Simulation summary

Formula & Symmetry & System & Functional & Remark & Result \\
\hline
ordered Mg0.25Cd0.5Zn0.25Se & I-4, #82 & - & PET-OMAD-S+D3(BJ) (machine-learned potential) & - & shear modulus (Hill average) 16.11 GPa; Young's modulus (Hill average) 44.15 GPa; elastic constant C11 68.80 GPa; elastic constant C12 50.75 GPa; elastic constant C13 50.64 GPa; elastic constant C33 69.55 GPa \\
rock-salt AgF & Fm-3m & -2.4% uniaxial strain along [001] & optB88-vdW & doubtful & density of states within about 0.2 eV of the Fermi level 0.138 states/eV per atom \\
beta-pyrochlore CsOs2O6 & - & - & WC & doubtful: it includes the strain energy of another functional's geometry & formation energy -1.33 eV/atom \\
titanium ruthenium nickel silicide (TiRuNi2Si8) & Cmmm, #65 & - & PET-OMat-S (machine-learned potential) & without LO-TO splitting & highest zone-center phonon 380 cm-1 \\